Calculated properties

crystal & system & theory & remark & result \\
\hline
CH3CCH2N(CH3)CH3 adsorbed on the Al-terminated NiAl(100) surface & - & RPBE//rev-vdW-DF2 & the same calculation in rev-vdW-DF2 missed its lab check & formation energy w.r.t. CH4(g) + NH3(g) + H2(g) 4.98 eV \\
interstitial H in amorphous In-Y oxide (In:Y = 5:1) & mean over sites, Fermi level at the conduction band minimum, against ½H2 & DD-PBE0 & a learned potential made the glass; not checked against measurements & ΔEf (charge +1) -0.43 eV; E_form at charge -1 (only hydride sites included at charge -1) 0.80 eV \\
SiHI2 adsorbed on Si-terminated MnP-structured RhSi(011) (b < a < c) precovered with 10.1 F nm⁻² & simulation cell of 1.58 nm² in the surface plane & rev-vdW-DF2 & this method missed its lab check on clean surfaces; the surface itself rearranges; the layer rearranges into a lower form than its reference; the layer has a lower arrangement that the search missed; may include a further rebuilding of the surface & formation energy w.r.t. HI(g) + SiH4(g) + H2(g) -3.48 eV \\
SiC(CH3)(CHC(CH3)(O))(O) adsorbate on the Rh(100) slab & - & optB88-vdW//rev-vdW-DF2 & the same calculation in rev-vdW-DF2 missed its lab check & E_form using CH4, H2O, SiH4 and H2 gases as references 2.97 eV \\
Pt(cyclo[CH2CH2CHCHCH2CHCHCH]) adsorbed on Pt(111) & - & rev-vdW-DF2 & this method missed its lab check & reaction energy of formation from solid platinum, gaseous CH4 and gaseous H2 6.74 eV \\
OH on Al/Co-terminated CoAl(110) with 6.6 preadsorbed AlCl per nm² & simulation cell of 0.91 nm² in the surface plane & rev-vdW-DF2 & this method missed its lab check on clean surfaces & formation energy relative to H2O(g) and H2(g) -0.68 eV; ΔE_ads relative to the clean surface (positive = weaker adsorption) 0.19 eV \\
atomic O adsorbed on Ru(10-15) precovered with 2.2 tmm per nm² & 1.35 nm² cell, tmm: trimethylenemethane & RPBE//rev-vdW-DF2 & the same calculation in rev-vdW-DF2 missed its lab check on clean surfaces; the layer rearranges into a lower form than its reference; the search may have missed a lower arrangement of the layer & formation energy relative to H2O(g) and H2(g) -0.52 eV; ΔE_ads relative to the clean surface (positive = weaker adsorption) -0.06 eV \\
SiHCl2 adsorbed on (111)-oriented, Ni/Si-terminated NiSi after prior adsorption of 6.9 Cl atoms per nm² & simulation cell of 1.16 nm² in the surface plane & RPBE//rev-vdW-DF2 & the same calculation in rev-vdW-DF2 missed its lab check on clean surfaces & formation energy w.r.t. HCl(g) + SiH4(g) + H2(g) -0.39 eV; ΔE_ads relative to the clean surface (positive = weaker adsorption) 1.51 eV \\
interstitial In near the interface of amorphous SiO2 on amorphous InGaZnO4 (model 2) & 2.3 Å into the amorphous InGaZnO4 from interface 1, bonded to 4 O at charge +3, Fermi level at the VBM of amorphous InGaZnO4, against tetragonal In & HISS & one site in one model; includes a wider rearrangement of the stack; the defect moves or rebonds away from this site; not converged with the cell's size; an unsure charge correction; a hybrid's energy for a metal is a doubtful reference; not checked against measurements & ΔEf, charge state +3 -8.70 eV \\
V_Al near the interface of coherently strained Al0.5Ga0.5N on GaN(0001) & 4.1 Å into the Al0.5Ga0.5N from interface 1, the Ga face, (0001), of GaN against Al0.5Ga0.5N, at a site bonded to 4 N, Fermi level at the VBM of GaN, against fcc Al & r²SCAN & one site in one model; the defect moves or rebonds away from this site; not checked against measurements & ΔEf, charge state +2 9.49 eV \\
V_O near the SiO2/relaxed Si0.25Ge0.75(001) interface & molecular O2 reference state, Fermi level at Ev of Si0.25Ge0.75, site bonded to 2 Si lying 0.0 Å into amorphous SiO2 from interface 1 & HSE & one site in one model; not checked against measurements & ΔEf, charge state 0 4.58 eV; ΔEf, charge state -1 7.89 eV; ΔEf, charge state -2 8.98 eV \\
interstitial hydrogen near the interface of nitridated SiO2 on 4H-polytype SiC(11-20) & 3.7 Å into the 4H-SiC from interface 1, bonded to 1 C + 1 Si at charge +1, bonded to 3 Si at charge -1, Fermi level at the VBM of 4H-SiC, against H2 molecules & HSE & one site in one model; not checked against measurements & ΔEf, charge state +1 0.50 eV; ΔEf, charge state 0 2.98 eV; ΔEf, charge state -1 4.24 eV \\
Co/Si-terminated CoSi(100) precovered with 1.9 (EtCp) per nm², with SiH3 adsorbed & simulation cell of 1.56 nm² in the surface plane & r²SCAN+rVV10//rev-vdW-DF2 & the same calculation in rev-vdW-DF2 missed its lab check on clean surfaces; the slab's lower magnetic state isn't used & formation energy relative to SiH4(g) and H2(g) -1.52 eV \\
interstitial H near the interface of SiO2 on Si0.75Ge0.25(110) strained to Si & 1.3 Å into the amorphous SiO2 from interface 1, bonded to 1 O at charge +1, bonded to 1 Si at charge -1, Fermi level at the VBM of Si0.75Ge0.25, against H2 molecules & HSE & one site in one model; not checked against measurements & ΔEf, charge state +1 0.64 eV \\
COOH adsorbed on the Ir(211) surface with 1.6 preadsorbed acetylacetonate ligands per nm² & 1.82 nm² cell, acac: acetylacetonate & r²SCAN+rVV10//rev-vdW-DF2 & the same calculation in rev-vdW-DF2 missed its lab check on clean surfaces; the layer has a lower arrangement that the search missed; the search may have missed a lower arrangement of the layer & formation energy w.r.t. H2O(g) + CH4(g) + H2(g) 0.54 eV \\
interstitial hydrogen in amorphous tin zinc oxide (Sn:Zn = 1:1) & averaged over 5 sites with 2 Zn around the site, EF at the CBM, relative to ½H2 & HSE & a learned potential made the glass; not checked against measurements & E_form at charge -1 (only hydride sites included at charge -1) 1.30 eV \\
HCOO on CH2CHCH2-precovered Mo(321) (2.7 CH2CHCH2/nm²) & simulation cell of 1.11 nm² in the surface plane & optB88-vdW//rev-vdW-DF2 & the same calculation in rev-vdW-DF2 missed its lab check on clean surfaces & formation energy w.r.t. H2O(g) + CH4(g) + H2(g) -0.37 eV; ΔE_ads relative to the clean surface (positive = weaker adsorption) 0.22 eV \\
O interstitial defect in a low-density amorphous InGaZnO4 network (5.53 g cm⁻³) & site hosting a peroxide anion at net defect charge 0, cation–O distances 1.94 Å (Ga) and 2.19 Å (In) for one atom, 2.02 Å (Ga) and 2.14 Å (In) for the other, electron chemical potential at the CBM, ½O2 reference state & HISS & a learned potential made the glass; not checked against measurements, and a related check on crystals missed; a single hole may be bound too weakly; one site in one model & ΔEf (charge -1) 0.01 eV \\
hydrogen-occupied oxygen vacancy (one H) in a-In-Ga-Sn-O, metal atomic ratio In:Ga:Sn = 1:1:1 & average over sites, Fermi energy at the conduction band bottom, with respect to ½O2 and ½H2 & DD-PBE0 & a learned potential made the glass; not checked against measurements & ΔEf (charge +1) 3.70 eV \\
O interstitial near the amorphous ZrO2/amorphous Al2O3 interface & 4.4 Å into the amorphous ZrO2 from interface 2, bonded to 2 O + 1 Zr at charge +2, bonded to 3 Zr at charge -2, Fermi level at the VBM of amorphous ZrO2, against O2 molecules & r²SCAN & one site in one model; not checked against measurements & ΔEf, charge state +2 0.44 eV; ΔEf, charge state +1 0.20 eV; ΔEf, charge state 0 0.68 eV; ΔEf, charge state -1 1.78 eV \\
H interstitial near the GeO2–Ge(111) interface & 6.2 Å within the Ge at interface 1, 2 Ge bonding partners in the +1 state and 1 Ge in the -1 state, EF = VBM(Ge), H2 molecule as reference & HISS & one site in one model; not checked against measurements & ΔEf, charge state +1 1.11 eV; ΔEf, charge state 0 1.81 eV; ΔEf, charge state -1 2.17 eV \\
CH2 adsorbed on Si-terminated TaSi2(10-12) precovered with 7.9 CH3 per nm² & 1.53 nm² cell & optB88-vdW//rev-vdW-DF2 & the same calculation in rev-vdW-DF2 missed its lab check on clean surfaces; the surface itself rearranges; an adsorbed state may be short-lived; the layer has a lower arrangement that the search missed & formation energy relative to CH4(g) and H2(g) 0.71 eV; ΔE_ads relative to the clean surface (positive = weaker adsorption) 0.20 eV \\
interstitial oxygen in amorphous gallium zinc oxide (Ga:Zn = 1:5) & at a site where it rests at charge 0 as a peroxide ion, with O bonded to Ga at 1.93 Å, Zn at 2.03 Å, Zn at 2.18 Å, and O bonded to Zn at 2.07 Å, Ga at 2.25 Å, Fermi level at the conduction band minimum, against ½O2 & HSE06 (relaxed in HSE06) & a learned potential made the glass; not checked against measurements, and a related check on crystals missed; one site in one model; includes a lasting rearrangement of the glass & ΔEf (charge -1) -0.08 eV; ΔEf (charge -2) -1.48 eV \\
H interstitial near the amorphous HfO2/amorphous Al2O3 interface & distance to interface 1 = 2.7 Å, in a-HfO2, CN(O) = 1 at q = +1, CN(Hf) = 2 at q = -1, EF - E_VBM(a-HfO2) = 0, μ referenced to H2 molecules & HISS & one site in one model; the H stays a proton, with its electrons on the stack's own atoms; not checked against measurements & ΔEf, charge state 0 1.93 eV \\